Simulation summary

triclinic ScGa24Al7N32 (P1, triclinic) / r2SCANh / total magnetic moment per atom: 0.00 Bohr magnetons per atom
Lu7ScTa8O32 (C2) / r2SCANh / total magnetic moment per atom: 0.00 Bohr magnetons per atom
tetragonal MgRhIn4 (I4/mcm, tetragonal) / r2SCAN+rVV10 / total magnetic moment per atom: 0.00 Bohr magnetons per atom
orthorhombic Mg4(CN2)N2 (Pnma, orthorhombic) / r2SCAN meta-GGA / total magnetic moment per atom: 0.00 Bohr magnetons per atom
monoclinic NaDyW2O8 (P2/c, monoclinic) / HSE06 hybrid DFT (remark: 4f moments left out) / total magnetic moment per atom: 0.00 Bohr magnetons per atom
tetragonal Ba3CoO5 (I4/mcm, tetragonal) / HSE06 hybrid DFT (remark: the magnetic order is undecided) / total magnetic moment per atom: 0.00 Bohr magnetons per atom
Bi3Ga5O12 (Ia-3d) / HSE06 hybrid DFT / total magnetic moment per atom: 0.00 Bohr magnetons per atom
monoclinic SbTe2 (C2/m, monoclinic) / rev-vdW-DF2 / total magnetic moment per atom: 0.00 Bohr magnetons per atom
monoclinic Li2Mg6Al (C2/m, monoclinic) / r2SCAN meta-GGA / total magnetic moment per atom: 0.00 Bohr magnetons per atom
tetragonal ordered Mg0.4Cd0.6Te0.2S0.8 (I-4m2, tetragonal) / r2SCAN meta-GGA / total magnetic moment per atom: 0.00 Bohr magnetons per atom
Ag4CrIr3(SO4)8 (P-1) / r2SCANh (remark: the magnetic order is undecided) / total magnetic moment per atom: 0.06 Bohr magnetons per atom
Mn2CrO4 (C2/c) / HSE06 hybrid DFT / total magnetic moment per atom: 0.00 Bohr magnetons per atom [measured: Mn2CrO4 (spinel): saturation moment per atom 0.154 μB]
HgSnB4C16N16 (P-3m1) / HSE06+D3 / total magnetic moment per atom: 0.00 Bohr magnetons per atom
monoclinic Sr2Rh2Sb (C2/c, monoclinic) / r2SCAN meta-GGA / total magnetic moment per atom: 0.00 Bohr magnetons per atom
orthorhombic SrNi2Ga2 (Fddd, orthorhombic) / r2SCAN meta-GGA / total magnetic moment per atom: 0.00 Bohr magnetons per atom
Y2AlSe (Cmcm) / r2SCAN meta-GGA / total magnetic moment per atom: 0.00 Bohr magnetons per atom